The band of the Si-O stretch of OH bonded to Si (mixed with the bend of OH bonded to Si; motion of the slab's own bonds; the higher in wavenumber of 2 such; 2 modes per cell) at the reacting site after the step O-SiMe3* + AlMe2(OiPr) → O-AlMe(OiPr)* + SiMe4 (earlier: SiMe3(NMe2) binds at O-H and loses NMe2 as HNMe2) on alpha-cristobalite SiO2 (101) surface carrying 4.9 × 10¹⁴ single silanols/cm² (supercell cross-section 1.6 nm²) was studied in r2SCAN+rVV10 (remark: such values missed their lab check in r2SCAN+rVV10; the product may have lower forms), where its harmonic wavenumber of the band's lowest mode equals 989 cm-1 and its harmonic wavenumber of the band's highest mode equals 994 cm-1.
The band of the symmetric Hf-C stretch of CH bonded to two C and Hf (one mode per cell) at the reacting site after the step HfCp(NMe2)3 → Hf(C5H5)(NMe2)2* + NMe2* on unpassivated Si(100) reconstructed into asymmetric dimers with p(2×2) periodicity (supercell cross-section 1.2 nm²) was studied in GGA-PBEsol (remark: not checked against measurements; the product may have lower forms), where its infrared intensity (per cell, field normal to the surface) equals 0.1 km/mol.
Within HSE, an S-substituted two-Si-backed N dangling bond in the interface region of Si2N2O on Si(001) (0.4 angstroms inside the Si2N2O (amorphous) from interface 1) (remark: one site in one model; one charge is only metastable; a nearby site is lower; a lower state of another sort isn't counted; includes a wider rearrangement of the stack; its depth differs with its charge; this method missed its lab check) is found to have a transition level above valence band of Si (+1/0) of -1.08 eV.
An O atom (bonded to 3 In and 1 Ga; 2.91 Å from the defect) (the lower in coupling of 2 such) at an O vacancy holding one H (charge +1; as H on metal; the missing O was bonded to 4 In; nearest metals In at 2.2 Å, In at 2.4 Å, In at 2.6 Å, In at 2.7 Å and Ga at 2.9 Å) in amorphous In-Ga-O with In:Ga = 3:1 was studied in HSE06 on r2SCAN geometries (remark: such values missed their lab check; a learned potential made the glass; the sign means little, as η is near 1), where its quadrupole coupling C_Q of ¹⁷O equals -3.11 MHz.
The etch step (*Ge)(*GeF)GeF2 + HF(g) → (*Ge)GeF3 + *GeHF (HF breaking the Ge-Ge chain bond; once the site has reacted with 1 F2) on Ge(110) surface with each topmost Ge atom bonded to one F atom (supercell cross-section 1.36 nm²) was studied in r2SCAN+rVV10 (remark: its k-points omit Γ, so the gap may be too wide), where its highest occupied level of the slab (before the step, relative to vacuum) equals -7.65 eV and its lowest unoccupied level of the slab (before the step, relative to vacuum) equals -5.65 eV.
a slab model of the tetragonal HfO2 (001) surface (P42/nmc, free-standing, 6 cation layers) (indices for (a, b, c) = (3.6, 3.6, 5.2) Å, 1 NH3(ads) per 25 Å² on each side) was studied in r2SCAN+rVV10 (remark: not checked against measurements; the film left that phase as it relaxed, and what it became depends on the search; the bare film is only metastable), where its energy change from the bare film (per NH3 taken up, negative if favorable) equals -1.799 eV.
Within LAK on r2SCAN geometries, F-43m BP with [Ge_B] = 2.7×10²¹ cm⁻³ (6.25% of B sites) (neutral dopants on a regular lattice, r2SCAN cell of the dopant-free crystal, SOC off) (remark: the same calculation in HSE06 missed its lab check) is found to have an optical effective mass (undoped host with as many electrons in rigid bands) of 0.452 m_e and a unscreened plasma energy (undoped host with as many electrons in rigid bands) of 2.86 eV.
An O atom (neighbours Zn at 1.93 Å (which has 3 O), Zn at 1.93 Å (4 O), Zn at 1.99 Å (4 O), Zn at 2.17 Å (4 O); 3.57 Å from the defect) at an O vacancy holding one H (charge 0; as H on metal; the missing O was bonded to 1 In and 2 Zn; nearest metals Zn at 1.6 Å, In at 2.1 Å, Zn at 2.3 Å, In at 2.9 Å and Zn at 3.4 Å) in amorphous In-Zn-O with In:Zn = 1:1 was studied in LAK on r2SCAN geometries (remark: a learned potential made the glass; this form is never the stable one in HSE06), where its net s spin on the atom (in its PAW sphere) equals 0.005 electrons and its net p spin on the atom (in its PAW sphere) equals 0.075 electrons.